At the r²SCAN level, Au3Pd2Y3 in P-62m shows a shear modulus of 34 GPa and a Young's modulus of 91 GPa.